First-principles data

Compound  Space group  System  Theory  Direction-averaged lattice contribution to the thermal conductivity at 100 K from Boltzmann transport theory at the r2SCAN level [W m-1 K-1]  Smallest principal value of the lattice thermal conductivity tensor at 100 K from the Boltzmann transport equation with r²SCAN [W m-1 K-1]  Ratio of κ$_L$ in the most conductive direction to that in the least conductive at 100 K (Boltzmann transport, r²SCAN)  Average relative linewidth ⟨Γ/ω⟩ at 100 K from the r2SCAN phonon Boltzmann equation [%]  r2SCAN BTE coherent share of κ$_{lat}$ at 100 K [%]
Zn$_3$BeSe$_4$  P$\bar{4}$3m  temperature: 100  Boltzmann equation in r2SCAN  61.48  61.48  1.00  0.13  0.41
Sr4Dy4AgCu2AuTe6Se6  Pm  temperature: 100  Boltzmann equation in r2SCAN+rVV10  1.83  1.37  1.86  1.26  6.70